Relaxed structures from a DFT study of these cases:
- an O vacancy with 2 N in place of 2 O beside it near the interface of amorphous SiO2 on amorphous InGaZnO4
- an O vacancy near the interface of amorphous SiO2 on amorphous InGaZnO4

They can include metastable forms and reference structures, such as a clean host or a free molecule. Learned potentials proposed many of the starting structures, and made any amorphous part.

A periodic cell (Ga20In20N2O147Si35Zn20, charge -2), relaxed in r2SCAN:
244
Lattice="11 0 0 0 11 0 0 0 26.3236" pbc="T T T"
O 6.873 4.579 0.018
Si 9.331 10.1 0.066
O 7.643 10.022 0.152
O 9.805 0.582 0.303
O 6.734 1.924 0.389
O 1.573 7.537 0.507
Zn 8.857 2.148 0.584
O 4.629 3.782 0.553
Zn 0.51 5.832 0.565
Ga 6.278 0.19 0.729
O 2.145 2.579 0.707
O 2.157 10.519 0.814
In 5.408 5.844 0.98
O 9.628 6.059 1.046
O 6.752 7.448 1.09
O 10.014 9.084 1.153
Ga 0.891 8.771 1.935
Zn 2.97 3.946 2.002
In 8.695 7.592 1.983
O 9.002 3.312 2.094
In 1.89 1.083 2.2
O 1.06 4.807 2.192
O 6.016 10.832 2.485
O 4.243 5.47 2.685
Ga 10.634 3.71 2.816
Zn 4.587 9.447 2.757
O 2.643 8.53 2.854
O 5.93 2.93 3.135
O 10.879 7.577 3.123
O 0.687 10.328 3.146
O 0.379 2.093 3.25
O 3.093 2.574 3.437
Zn 7.801 2.617 3.42
O 3.488 10.995 3.376
O 8.101 8.615 3.691
Ga 5.516 4.59 3.81
Zn 3.617 7.06 3.756
Zn 7.399 10.382 3.841
O 6.965 5.73 3.908
Zn 0.736 5.988 3.899
In 5.004 1.299 4.058
O 8.495 0.961 4.168
Ga 2.197 9.933 4.171
O 5.067 8.299 4.308
O 10.257 4.654 4.419
In 10.572 0.714 4.615
O 2.334 6.263 4.949
Zn 6.783 7.5 4.897
In 9.879 8.287 4.858
Ga 2.476 2.276 5.174
O 6.185 10.975 5.299
O 1.638 0.633 5.431
In 8.314 5.012 5.416
O 4.705 4.666 5.453
O 7.199 3.23 5.551
O 2.536 9.132 5.742
O 10.136 10.053 5.817
O 8.522 7.03 5.914
O 4.143 1.908 5.961
Zn 5.026 9.437 6.003
O 1.724 3.692 6.079
Zn 10.791 3.79 6.218
O 0.127 7.147 6.153
In 7.867 1.31 6.316
O 10.068 1.978 6.257
Ga 3.051 5.027 6.264
Ga 1.859 7.613 6.501
Ga 5.536 3.575 6.775
O 6.137 8.044 6.992
O 9.432 4.842 7.291
In 1.946 10.613 7.319
O 3.057 6.514 7.41
Ga 9.896 6.725 7.52
O 6.08 1.922 7.603
O 4.152 10.225 7.587
O 6.505 4.937 7.719
Zn 9.811 10.047 7.727
Ga 4.472 1.041 7.773
O 3.846 4.03 7.785
O 7.817 10.723 7.869
Zn 5.285 6.541 8.076
Ga 7.382 8.858 8.089
O 1.533 8.72 8.214
Zn 10.435 1.869 8.257
O 9.144 8.269 8.309
O 2.721 1.385 8.426
O 8.523 2.266 8.37
O 0.218 0.103 8.512
Ga 2.483 3.21 8.678
Ga 7.857 4.011 8.668
O 0.259 6.271 8.804
O 0.631 3.374 8.894
Ga 7.02 1.193 9.228
In 2.186 7.047 9.378
O 4.357 7.549 9.499
O 5.09 0.666 9.684
Ga 10.675 4.787 9.676
In 4.709 9.581 9.745
O 6.782 8.913 9.837
O 8.823 5.046 9.892
O 6.765 3.045 9.981
Zn 0.81 9.692 9.962
O 3.303 3.199 10.431
Zn 5.158 3.858 10.689
O 2.74 10.186 10.721
O 7.669 0.471 10.84
O 6.046 5.677 10.8
O 3.036 5.804 10.783
In 3.054 1.189 10.912
O 10.284 10.337 11.047
O 1.236 8.077 11.097
In 8.329 9.468 11.156
O 9.667 2.507 11.281
Ga 7.81 5.754 11.337
Ga 4.588 6.69 11.334
O 0.269 5.019 11.438
Ga 10.615 1.016 11.631
Zn 2.141 4.335 11.603
In 7.665 2.324 11.819
O 8.709 7.32 11.81
O 1.213 1.845 11.898
O 4.625 8.605 11.887
O 5.635 2.809 12.429
In 0.118 6.967 12.432
Zn 9.999 3.993 12.54
O 7.995 4.402 12.61
In 2.583 8.91 12.602
O 3.396 1.497 13.024
O 4.459 6.092 13.127
O 5.628 0.271 13.197
Ga 5.563 9.397 13.241
O 7.411 9.421 13.265
O 10.31 8.779 13.394
Si 4.916 1.726 13.457
O 2.427 4.377 13.549
O 2.034 7.026 13.578
O 10.335 0.585 13.689
Zn 8.607 7.801 13.767
O 1.52 10.175 13.81
O 10.098 5.873 13.863
In 1.716 2.406 13.983
Si 3.117 5.832 13.972
N 8.064 1.947 14.086
Si 10.974 10.037 14.141
Zn 7.366 0.173 14.198
N 10.592 3.282 14.362
In 6.749 3.683 14.381
O 4.29 9.093 14.529
Si 9.664 1.879 14.624
O 5.189 2.358 14.886
Si 10.211 4.844 15.095
O 6.396 5.448 15.211
O 8.159 7.497 15.503
O 3.415 5.778 15.588
O 10.48 9.933 15.694
O 2.099 1.608 15.804
O 8.802 4.895 15.945
Si 7.616 6.105 16.025
O 0.411 5.271 16.073
Si 4.473 9.559 16.068
O 5.646 10.71 16.072
O 9.901 1.41 16.17
O 8.046 10.727 16.589
O 3.14 10.24 16.68
Si 9.663 10.89 16.695
O 5.124 8.37 16.94
Si 2.646 0.776 17.034
O 4.64 3.857 17.026
Si 3.715 5.181 17.055
Si 6.638 0.224 17.249
O 6.471 1.83 17.4
O 7.037 6.431 17.532
Si 0.757 5.322 17.629
O 3.91 1.453 17.812
O 2.29 4.829 17.776
Si 5.071 2.559 17.865
Si 5.703 7.24 17.954
O 4.466 6.204 18.068
O 1.5 0.683 18.187
O 0.595 6.856 18.163
O 10.118 10.614 18.206
O 10.735 4.402 18.48
O 6.429 10.545 18.691
Si 0.148 0.568 19.028
O 10.316 1.936 19.218
O 5.353 3.016 19.4
O 6.073 8.008 19.351
O 2.584 8.029 19.461
Si 1.138 7.309 19.606
Si 10.481 3.44 19.749
Si 5.951 9.547 19.869
O 4.381 9.785 20.202
O 0.171 8.352 20.384
O 3.213 4.094 20.491
O 1.304 5.985 20.507
O 0.461 10.962 20.48
O 9.185 3.906 20.611
O 0.768 3.444 20.718
Si 4.777 3.785 20.679
Si 3.362 8.662 20.737
O 5.482 5.232 20.89
Si 1.82 4.585 21.106
O 6.748 9.852 21.226
Si 0.683 9.602 21.304
O 4.079 7.469 21.56
O 2.247 9.374 21.665
O 4.982 2.899 22.01
Si 5.102 6.316 22.034
Si 8.854 3.929 22.201
O 6.492 6.997 22.424
O 7.559 3.019 22.503
O 1.923 4.801 22.691
O 10.908 9.709 22.693
O 8.569 5.429 22.75
O 8.928 8.032 22.78
Si 6.836 10.368 22.778
O 6.147 0.817 22.963
Si 6.145 2.419 23.024
O 10.175 3.438 22.983
O 8.434 10.608 23.015
Si 7.907 6.849 23.158
O 4.415 5.519 23.29
Si 9.485 9.44 23.377
O 6.215 9.327 23.812
Si 2.95 5.102 23.892
O 5.801 2.941 24.513
Si 10.574 3.485 24.561
O 2.43 6.411 24.701
O 0.748 2.399 24.789
O 2.979 3.735 24.762
O 7.671 6.848 24.766
O 9.696 9.392 24.964
O 2.993 0.98 25.094
O 10.917 4.976 25.146
O 2.841 9.144 25.069
O 9.143 3.207 25.31
Si 2.248 2.419 25.422
In 6.262 8.45 25.636
Si 2.787 7.637 25.716
In 8.72 5.276 25.754
Si 3.18 10.54 25.884
Si 5.946 3.247 26.106
O 4.339 7.343 26.196
O 4.789 10.367 26.289

A periodic cell (Ga20In20N2O147Si35Zn20, charge +3, net moment 1 μB), relaxed in r2SCAN:
244
Lattice="11 0 0 0 11 0 0 0 26.3236" pbc="T T T"
O 6.846 4.529 0.011
Si 9.238 10.11 0.141
O 6.629 1.9 0.344
O 7.545 9.991 0.251
O 4.524 10.32 0.393
O 9.699 0.569 0.519
O 4.577 3.791 0.534
O 1.534 7.465 0.539
Zn 8.759 2.174 0.613
Zn 0.444 5.79 0.561
Ga 6.198 0.184 0.744
O 1.989 2.563 0.71
O 1.816 10.409 0.785
In 5.41 5.808 0.903
O 9.562 5.982 1.107
O 6.766 7.395 1.16
O 9.948 9.053 1.187
Ga 0.805 8.854 1.818
Zn 2.951 3.967 1.855
In 1.667 1.086 2.126
In 8.697 7.558 2.061
O 9.091 3.143 2.261
O 1.023 4.831 2.267
Zn 4.402 9.57 2.419
O 4.281 5.516 2.647
O 6.022 10.983 2.55
O 2.42 8.58 2.84
Ga 10.634 3.76 2.965
O 3.33 0.065 3.171
O 6.02 3.054 3.151
O 10.731 7.612 3.19
O 0.558 10.461 3.155
O 3.131 2.68 3.305
Zn 3.475 7.097 3.541
O 0.559 2.261 3.631
Zn 7.829 2.615 3.578
In 4.874 1.411 3.752
Ga 5.541 4.693 3.778
O 8.068 8.664 3.825
Zn 0.673 6.067 3.901
O 4.945 8.372 3.917
O 7.05 5.799 3.994
Zn 7.211 10.416 4.006
Ga 2.114 10.004 4.131
O 8.454 0.894 4.358
O 10.198 4.711 4.583
Zn 6.57 7.575 4.62
In 10.577 0.692 4.7
Ga 2.337 2.375 4.941
O 2.333 6.269 4.894
In 9.869 8.344 4.956
O 5.695 0.05 5.306
O 1.811 0.655 5.404
O 4.799 4.87 5.452
O 7.269 3.282 5.619
In 8.249 5.206 5.612
O 2.652 9.112 5.645
O 4.212 2.233 5.697
Zn 4.749 9.263 5.734
O 10.808 9.925 5.846
O 1.815 3.663 6.23
Ga 3.103 5.076 6.17
O 0.173 7.096 6.188
Zn 10.791 3.794 6.317
O 8.571 7.279 6.33
In 7.963 1.394 6.424
O 10.121 1.947 6.37
Ga 1.903 7.634 6.462
Ga 5.549 3.574 6.645
O 6.042 7.967 6.611
Ga 4.616 0.851 6.893
O 8.205 10.359 6.965
In 1.958 10.579 7.266
O 9.412 4.913 7.392
O 3.121 6.505 7.361
Ga 7.563 8.685 7.516
O 4.24 10.147 7.48
O 6.037 1.819 7.587
O 6.56 4.976 7.625
Zn 10.021 9.996 7.634
Ga 10.084 6.768 7.669
O 3.988 4.024 7.813
Zn 5.281 6.615 7.852
O 2.985 1.276 8.076
O 1.628 8.674 8.166
Ga 2.422 3.013 8.266
Zn 10.355 1.753 8.377
O 8.42 2.303 8.425
O 0.309 0.076 8.584
Ga 7.93 4.141 8.605
O 9.361 8.32 8.551
O 0.576 3.272 8.697
O 0.41 6.165 8.885
O 6.933 9.166 9.236
Ga 6.736 1.578 9.335
In 2.338 7.015 9.373
O 4.448 7.572 9.394
In 4.807 9.569 9.432
Zn 4.756 4.161 9.714
Ga 10.855 4.638 9.73
O 6.514 3.34 10.001
O 8.997 4.7 10.035
Zn 0.979 9.718 10.038
O 5.301 0.505 10.077
O 3.034 3.072 10.098
O 6.462 6.143 10.522
In 8.664 9.098 10.497
O 3.538 5.581 10.569
O 2.915 10.108 10.641
O 7.825 0.926 10.723
In 3.253 1.123 10.696
O 1.44 8.022 11.065
O 10.373 10.287 11.109
Ga 8.073 5.839 11.238
Ga 4.901 6.727 11.201
O 0.565 4.899 11.416
Zn 2.424 4.27 11.496
O 9.194 7.258 11.537
Zn 6.526 10.852 11.577
In 7.896 2.748 11.746
O 9.936 2.436 11.769
Ga 10.763 0.834 12.013
O 4.751 8.378 12.039
O 1.526 1.404 12.148
O 7.372 9.235 12.228
O 4.215 1.893 12.385
In 0.255 6.931 12.361
O 7.849 4.642 12.615
In 2.785 8.851 12.667
Zn 10.712 3.883 12.9
O 4.688 5.647 13.091
O 2.281 6.822 13.313
O 5.725 10.912 13.331
Zn 8.563 8.145 13.357
O 6.517 2.434 13.486
O 2.511 4.199 13.473
Ga 5.788 8.986 13.522
Si 5.209 1.427 13.605
O 10.365 8.605 13.559
O 10.276 5.72 13.688
In 2.529 2.115 13.852
In 6.242 4.459 13.921
Si 3.226 5.643 13.897
O 10.557 0.42 14.011
O 1.57 9.85 13.975
O 6.977 7.816 14.417
Si 0.039 9.792 14.406
O 4.188 8.981 14.548
N 10.334 3.089 14.629
O 4.261 1.662 14.877
Si 10.741 1.587 15.251
Si 9.917 5.494 15.252
N 9.463 3.823 15.404
O 3.479 5.761 15.479
O 6.456 5.432 15.608
O 1.397 1.543 15.668
O 8.821 6.595 15.729
Si 7.211 6.826 15.745
O 10.399 9.715 15.912
O 0.255 5.637 16.134
Si 4.117 9.563 16.076
O 5.46 10.438 16.246
O 2.78 10.425 16.378
O 9.877 1.165 16.502
O 4.501 3.768 16.767
O 7.902 10.577 16.782
Si 9.497 10.639 16.935
Si 2.277 0.814 16.998
Si 3.704 5.159 16.977
O 6.69 7.564 17.068
O 4.186 8.421 17.205
Si 6.458 0.088 17.33
O 6.157 1.687 17.313
O 3.488 1.619 17.654
O 2.242 4.938 17.651
Si 0.688 5.422 17.671
Si 4.834 2.529 17.751
Si 5.31 7.509 17.937
O 4.627 6.051 17.959
O 1.173 0.668 18.123
O 10.758 4.333 18.438
O 0.499 6.88 18.352
O 9.937 10.426 18.464
O 6.227 10.581 18.844
Si 10.936 0.516 19.154
O 10.132 1.902 19.306
O 5.085 3.085 19.251
O 5.744 8.056 19.398
Si 10.414 3.427 19.747
O 2.483 7.953 19.697
Si 1 7.304 19.817
Si 5.738 9.576 20.009
O 4.189 9.837 20.406
O 3.091 4.224 20.49
O 0.05 8.39 20.549
Si 4.646 3.844 20.604
O 9.148 3.99 20.609
O 0.483 10.991 20.559
O 0.7 3.379 20.721
O 1.061 5.961 20.703
O 5.393 5.268 20.873
Si 3.237 8.655 20.953
Si 1.685 4.558 21.176
Si 0.59 9.645 21.44
O 6.586 9.758 21.36
O 4.008 7.487 21.762
O 4.906 2.909 21.897
O 2.114 9.34 21.889
Si 5.03 6.286 22.084
Si 8.788 3.933 22.189
O 7.474 3.038 22.461
O 6.419 6.964 22.517
O 1.837 4.678 22.772
O 8.541 5.418 22.831
O 8.841 8.065 22.849
O 10.755 9.852 22.782
O 5.993 0.843 22.948
Si 6.045 2.444 22.945
Si 6.66 10.378 22.87
O 10.085 3.396 22.994
O 8.247 10.619 23.14
Si 7.863 6.838 23.181
O 4.367 5.416 23.314
Si 9.352 9.493 23.441
Si 2.913 4.99 23.917
O 5.999 9.434 23.997
O 5.712 2.972 24.453
Si 10.498 3.423 24.557
O 0.654 2.313 24.784
O 2.933 3.618 24.794
O 2.431 6.279 24.797
O 7.642 6.839 24.811
O 9.578 9.433 25.038
O 2.803 9.063 25.129
O 2.905 0.887 25.211
O 10.856 4.908 25.181
O 9.075 3.167 25.343
Si 2.144 2.34 25.416
In 8.701 5.255 25.735
Si 2.761 7.546 25.75
In 6.325 8.358 25.655
Si 5.874 3.233 26.035
Si 2.999 10.443 25.976
O 4.329 7.332 26.258

A periodic cell (Ga20In20N2O147Si35Zn20, charge +4, net moment 2 μB), relaxed in r2SCAN:
244
Lattice="11 0 0 0 11 0 0 0 26.3236" pbc="T T T"
O 6.855 4.548 0.013
Si 9.246 10.124 0.127
O 7.556 10.008 0.258
O 6.65 1.929 0.359
O 4.531 10.357 0.381
O 9.718 0.587 0.468
O 4.582 3.815 0.541
Zn 0.469 5.822 0.527
O 1.56 7.493 0.522
Zn 8.78 2.188 0.608
Ga 6.213 0.21 0.72
O 1.988 2.592 0.699
O 1.828 10.436 0.77
In 5.425 5.833 0.889
O 9.595 6.007 1.102
O 6.8 7.404 1.163
O 9.975 9.086 1.181
Zn 2.963 4.009 1.828
Ga 0.829 8.898 1.785
In 1.682 1.123 2.111
In 8.734 7.583 2.057
O 9.135 3.175 2.24
O 1.054 4.877 2.249
Zn 4.398 9.635 2.373
O 6.036 0.039 2.527
O 4.308 5.574 2.643
O 2.423 8.636 2.825
Ga 10.664 3.811 2.948
O 6.057 3.14 3.139
O 0.573 10.527 3.147
O 3.346 0.121 3.166
O 10.75 7.656 3.186
O 3.159 2.736 3.28
Zn 3.49 7.157 3.498
O 0.599 2.325 3.642
Zn 7.864 2.696 3.564
In 4.903 1.489 3.699
Ga 5.582 4.777 3.768
O 8.112 8.736 3.804
Zn 0.704 6.116 3.866
O 4.958 8.444 3.857
Zn 7.266 10.498 3.947
O 7.102 5.871 3.981
Ga 2.125 10.058 4.122
O 8.5 0.968 4.336
Zn 6.592 7.657 4.527
O 10.218 4.772 4.569
In 10.61 0.746 4.695
Ga 2.346 2.437 4.906
O 2.359 6.326 4.866
In 9.904 8.4 4.948
O 5.761 0.17 5.263
O 1.855 0.718 5.412
O 4.859 4.997 5.457
O 7.322 3.355 5.596
In 8.28 5.287 5.622
O 2.677 9.163 5.622
Zn 4.787 9.377 5.626
O 4.258 2.355 5.652
O 10.859 9.974 5.836
Ga 3.129 5.126 6.124
O 1.846 3.725 6.213
O 0.204 7.13 6.189
Zn 10.824 3.858 6.271
O 8.612 7.347 6.345
In 7.99 1.453 6.395
O 10.156 2.017 6.354
Ga 1.932 7.687 6.425
O 6.08 8.078 6.514
Ga 5.612 3.653 6.609
Ga 4.663 0.978 6.821
O 8.271 10.421 6.93
O 3.148 6.551 7.332
O 4.261 10.27 7.342
In 2.008 10.649 7.274
O 9.461 4.985 7.422
Ga 7.602 8.751 7.447
O 6.087 1.904 7.575
O 6.625 5.044 7.597
Zn 5.283 6.676 7.631
Zn 10.077 10.058 7.626
Ga 10.141 6.827 7.682
O 4.039 4.093 7.781
O 3.048 1.369 8.076
O 1.643 8.72 8.143
Zn 10.416 1.815 8.332
Ga 2.484 3.098 8.264
O 8.477 2.37 8.413
O 9.418 8.377 8.545
O 0.351 0.137 8.595
Ga 8.01 4.223 8.61
O 0.648 3.319 8.708
O 0.447 6.254 8.953
O 4.522 7.766 9.189
O 6.974 9.28 9.166
Ga 6.833 1.691 9.33
In 2.398 7.119 9.346
In 4.864 9.776 9.252
Zn 4.848 4.224 9.618
Ga 10.976 4.677 9.758
O 6.603 3.462 9.985
O 5.411 0.627 10.072
O 3.127 3.18 10.123
O 9.108 4.657 10.119
Zn 1.075 9.771 10.066
O 6.697 6.381 10.32
O 3.001 10.203 10.325
In 8.688 9.077 10.431
O 3.757 5.743 10.461
In 3.295 1.187 10.616
O 7.918 1.045 10.76
Ga 5.103 7.009 10.797
O 10.4 10.243 11.115
Ga 8.13 5.846 11.235
O 1.588 8.045 11.179
O 0.794 4.923 11.408
Zn 2.747 4.463 11.541
O 9.254 7.263 11.548
Zn 6.615 10.907 11.535
In 8 2.836 11.787
Ga 10.779 0.786 12.008
O 10.034 2.454 11.983
O 1.558 1.258 12.121
O 4.743 8.198 12.145
O 7.369 9.219 12.139
In 0.239 6.892 12.31
O 4.213 1.85 12.392
O 7.645 4.72 12.593
Zn 0.031 3.838 12.936
In 2.816 8.529 12.937
O 4.113 4.894 13.142
Zn 8.574 8.214 13.306
O 5.755 10.87 13.287
O 6.545 2.381 13.478
O 2.088 6.589 13.478
Ga 5.813 8.986 13.493
Si 5.238 1.378 13.588
O 10.387 8.524 13.617
O 10.286 5.575 13.666
In 2.545 1.905 13.835
O 1.889 3.938 13.844
In 5.996 4.36 13.837
O 10.61 0.348 14.076
Si 2.834 5.291 14.112
O 1.601 9.739 14.065
O 7.027 7.891 14.419
Si 0.065 9.705 14.471
O 4.228 8.923 14.584
N 10.184 2.933 14.726
O 4.298 1.601 14.874
Si 9.9 5.463 15.227
Si 10.78 1.456 15.341
N 9.383 3.757 15.256
O 6.285 5.491 15.412
O 3.32 5.634 15.593
O 1.41 1.48 15.722
O 8.748 6.471 15.691
Si 7.146 6.797 15.671
O 10.409 9.638 15.97
Si 4.143 9.517 16.115
O 0.198 5.5 16.156
O 5.482 10.394 16.252
O 2.801 10.374 16.406
O 9.883 1.081 16.577
O 4.477 3.711 16.846
O 7.913 10.504 16.82
Si 9.501 10.544 17.006
Si 2.298 0.744 17.066
Si 3.638 5.072 17.09
O 6.671 7.451 17.052
O 4.2 8.366 17.226
O 6.178 1.644 17.32
Si 6.47 0.042 17.351
O 3.516 1.539 17.706
Si 0.622 5.342 17.722
Si 4.854 2.463 17.805
O 2.173 4.849 17.761
O 4.58 6.002 18.01
Si 5.312 7.438 17.957
O 1.175 0.597 18.166
O 0.423 6.824 18.34
O 10.668 4.248 18.438
O 9.949 10.341 18.527
O 6.217 10.545 18.856
Si 10.943 0.446 19.211
O 10.126 1.825 19.345
O 5.117 3.001 19.302
O 5.783 8.008 19.393
O 2.438 7.919 19.648
Si 10.389 3.357 19.781
Si 0.963 7.261 19.8
Si 5.732 9.528 20.014
O 4.17 9.767 20.362
O 3.104 4.17 20.49
Si 4.655 3.782 20.639
O 9.122 3.926 20.621
O 0.029 8.337 20.563
O 0.504 10.932 20.606
O 0.703 3.338 20.713
O 1.058 5.902 20.651
O 5.422 5.197 20.881
Si 3.221 8.585 20.911
Si 1.693 4.518 21.166
O 6.561 9.742 21.364
Si 0.596 9.572 21.471
O 4.001 7.404 21.682
O 4.885 2.86 21.94
O 2.122 9.246 21.889
Si 5.044 6.242 22.066
Si 8.77 3.905 22.205
O 7.462 3.009 22.486
O 6.415 6.954 22.49
O 1.843 4.685 22.756
O 8.525 5.398 22.813
O 8.837 8.039 22.833
O 10.78 9.787 22.819
Si 6.672 10.358 22.874
O 6.001 0.816 22.992
Si 6.038 2.416 22.981
O 10.085 3.39 22.991
O 8.266 10.597 23.104
Si 7.854 6.818 23.168
O 4.378 5.4 23.307
Si 9.35 9.459 23.438
Si 2.915 5.004 23.906
O 6.026 9.403 23.995
O 5.702 2.966 24.477
Si 10.503 3.435 24.553
O 0.657 2.324 24.775
O 2.931 3.644 24.796
O 2.447 6.308 24.771
O 7.636 6.822 24.797
O 9.544 9.399 25.037
O 2.822 9.09 25.111
O 2.913 0.914 25.197
O 10.869 4.923 25.166
O 9.081 3.19 25.341
Si 2.145 2.361 25.406
In 8.715 5.269 25.745
Si 2.784 7.572 25.728
In 6.363 8.36 25.661
Si 5.883 3.252 26.05
Si 3.009 10.47 25.956
O 4.348 7.356 26.244

A periodic cell (Ga20In20N2O147Si35Zn20, charge +2), relaxed in r2SCAN:
244
Lattice="11 0 0 0 11 0 0 0 26.3236" pbc="T T T"
O 6.828 4.56 0.007
Si 9.249 10.126 0.092
O 7.553 10.009 0.19
O 6.631 1.934 0.347
O 9.687 0.595 0.443
O 4.545 10.351 0.371
O 4.56 3.821 0.55
O 1.529 7.504 0.545
Zn 0.444 5.822 0.573
Ga 6.226 0.21 0.723
Zn 8.767 2.197 0.661
O 1.986 2.588 0.717
O 1.844 10.452 0.795
In 5.412 5.84 0.917
O 9.562 6.031 1.09
O 6.771 7.425 1.167
O 9.96 9.091 1.158
Ga 0.817 8.892 1.844
Zn 2.949 4.012 1.869
In 8.716 7.6 2.058
In 1.724 1.122 2.157
O 9.126 3.186 2.27
O 1.049 4.869 2.26
Zn 4.422 9.61 2.398
O 6.069 0.009 2.523
O 4.306 5.55 2.659
O 2.446 8.623 2.841
Ga 10.675 3.785 2.979
O 6.077 3.108 3.118
O 3.382 0.091 3.191
O 10.767 7.649 3.17
O 0.594 10.5 3.159
O 3.161 2.69 3.278
Zn 3.507 7.145 3.539
O 0.599 2.291 3.642
Zn 7.887 2.685 3.632
In 4.939 1.46 3.721
Ga 5.599 4.739 3.767
O 8.123 8.726 3.795
Zn 0.698 6.103 3.934
O 4.99 8.414 3.862
O 7.11 5.849 3.956
Zn 7.296 10.493 3.982
Ga 2.144 10.043 4.157
O 8.532 0.949 4.364
O 10.241 4.754 4.572
Zn 6.621 7.628 4.558
In 10.636 0.73 4.744
Ga 2.406 2.405 4.946
O 2.387 6.297 4.879
In 9.923 8.398 4.945
O 5.811 0.141 5.264
O 1.876 0.689 5.425
O 4.869 4.926 5.44
O 4.283 2.302 5.648
O 7.358 3.316 5.579
In 8.27 5.274 5.631
O 2.731 9.141 5.638
Zn 4.827 9.364 5.641
O 10.917 9.936 5.83
O 1.869 3.71 6.193
Ga 3.165 5.107 6.159
O 0.239 7.113 6.155
Zn 10.849 3.829 6.308
O 8.634 7.339 6.292
O 10.173 1.99 6.393
Ga 1.965 7.672 6.448
In 8.017 1.426 6.461
O 6.11 8.061 6.514
Ga 5.653 3.641 6.643
Ga 4.727 0.975 6.876
O 8.35 10.37 6.888
O 3.207 6.557 7.334
In 2.099 10.626 7.321
O 9.503 4.965 7.359
Ga 7.669 8.711 7.418
O 4.339 10.249 7.363
O 6.705 5.112 7.462
O 6.136 1.931 7.589
Zn 10.149 10.011 7.643
Zn 5.339 6.674 7.685
Ga 10.21 6.764 7.671
O 4.043 4.094 7.775
O 3.118 1.37 8.049
O 1.669 8.685 8.138
Ga 2.502 3.072 8.282
Zn 10.434 1.798 8.407
O 8.508 2.343 8.464
O 9.482 8.304 8.518
O 0.413 0.133 8.568
Ga 8.002 4.237 8.598
O 0.672 3.317 8.664
O 0.554 6.182 8.884
O 7.052 9.213 9.126
O 4.573 7.683 9.263
In 4.979 9.704 9.267
In 2.446 7.09 9.381
Ga 6.918 1.827 9.513
Zn 4.786 4.22 9.681
O 6.561 3.619 9.778
Ga 10.989 4.65 9.759
O 5.544 0.593 10.049
O 9.148 4.773 9.971
Zn 1.133 9.718 10.037
O 3.114 3.13 10.131
O 3.08 10.188 10.17
O 6.758 6.456 10.435
In 8.707 8.881 10.444
In 3.455 1.138 10.631
O 3.735 5.689 10.57
Ga 5.117 6.92 10.928
O 7.917 1.234 11.007
O 10.427 10.175 10.996
O 1.607 8.055 11.174
Ga 8.144 5.676 11.26
O 0.74 4.958 11.406
O 10.41 2.43 11.622
Zn 2.645 4.389 11.563
O 9.262 7.143 11.599
Zn 6.72 10.908 11.584
Ga 10.953 0.716 11.827
O 1.764 0.984 12.07
O 4.759 8.246 12.148
O 7.421 9.202 12.125
O 4.357 1.894 12.377
In 0.291 6.883 12.365
In 8.472 2.551 12.49
O 7.722 4.48 12.518
Zn 0.06 3.886 13.011
In 2.826 8.55 12.951
O 2.365 6.522 13.291
Zn 8.578 8.121 13.311
O 5.73 10.838 13.268
O 4.632 4.919 13.389
O 2.194 3.972 13.542
O 10.382 8.572 13.526
Ga 5.806 8.994 13.524
Si 5.274 1.365 13.635
In 2.568 1.891 13.748
O 10.364 5.64 13.742
O 6.656 2.213 13.774
O 10.564 0.384 13.911
Si 3.205 5.301 14.011
O 1.573 9.736 14.07
N 9.751 2.924 14.31
In 6.631 4.236 14.313
Si 0.014 9.771 14.384
O 7.055 8.013 14.491
O 4.189 8.965 14.607
O 4.233 1.502 14.86
Si 10.561 1.629 15.094
N 8.874 3.858 15.127
Si 9.735 5.324 15.226
O 1.256 1.627 15.553
O 3.214 5.677 15.576
O 6.227 5.693 15.587
O 8.755 6.554 15.719
Si 7.17 6.946 15.773
O 10.297 9.721 15.857
Si 4.046 9.613 16.107
O 0.06 5.251 16.17
O 5.4 10.46 16.268
O 9.799 1.184 16.413
O 2.703 10.494 16.359
O 4.517 3.81 16.815
O 7.836 10.607 16.808
Si 2.157 0.907 16.902
Si 9.434 10.666 16.882
Si 3.607 5.135 17.042
O 6.641 7.665 17.116
O 6.085 1.694 17.344
O 4.102 8.484 17.252
Si 6.392 0.098 17.356
O 3.373 1.695 17.577
O 2.164 4.82 17.745
Si 0.586 5.249 17.684
Si 4.755 2.529 17.762
Si 5.234 7.542 17.941
O 1.058 0.796 18.036
O 4.514 6.1 17.973
O 0.411 6.755 18.28
O 9.907 10.421 18.397
O 10.677 4.212 18.531
O 6.13 10.585 18.865
Si 10.898 0.492 19.114
O 4.976 3.015 19.29
O 10.041 1.816 19.431
O 5.659 8.052 19.424
O 2.392 7.878 19.642
Si 0.907 7.221 19.74
Si 10.345 3.343 19.849
Si 5.629 9.574 20.02
O 4.066 9.797 20.399
O 0.551 10.885 20.437
O 3.027 4.197 20.549
O 10.95 8.317 20.455
Si 4.575 3.795 20.638
O 9.076 3.941 20.676
O 0.966 5.902 20.664
O 0.64 3.319 20.815
O 5.355 5.207 20.872
Si 3.143 8.572 20.908
Si 1.611 4.535 21.209
Si 0.514 9.559 21.352
O 6.467 9.781 21.371
O 3.947 7.421 21.704
O 4.849 2.871 21.933
O 2.002 9.19 21.87
Si 4.988 6.251 22.06
Si 8.724 3.901 22.255
O 7.42 2.994 22.519
O 6.373 6.943 22.483
O 10.636 9.863 22.646
O 1.77 4.736 22.796
O 8.788 8.038 22.837
O 8.47 5.388 22.885
Si 6.566 10.358 22.894
O 5.912 0.824 23.032
Si 5.98 2.423 22.995
O 10.037 3.384 23.04
Si 7.798 6.825 23.189
O 8.155 10.584 23.156
O 4.329 5.405 23.305
Si 9.293 9.479 23.405
Si 2.872 5.02 23.926
O 5.909 9.38 23.986
O 5.651 2.987 24.485
Si 10.48 3.438 24.595
O 0.638 2.327 24.802
O 2.9 3.648 24.797
O 2.424 6.319 24.802
O 7.582 6.854 24.814
O 9.603 9.441 24.988
O 2.803 9.096 25.132
O 2.906 0.92 25.204
O 10.851 4.929 25.19
Si 2.131 2.363 25.429
O 9.062 3.199 25.388
In 8.686 5.287 25.741
In 6.287 8.381 25.678
Si 2.753 7.582 25.761
Si 3.01 10.479 25.975
Si 5.856 3.26 26.059
O 4.316 7.358 26.276
